Computed values

monoclinic InGa2PAs2 (Cm) / HSE06 hybrid DFT / theoretical band gap: 1.2 eV
In4As3P (Cm) / DFT-LDA / formation energy: -0.2 eV/atom
B2 RhAl, -3% biaxial strain in the (110) plane / HSE03 / volume: 13 Å³/atom
ZrSiSb2 (Amm2) / DFT (PBEsol) (remark: doubtful) / density of states within about 0.2 eV of the Fermi level: 0.118 states/eV per atom / Drude plasma energy (mean over directions): 2.320 eV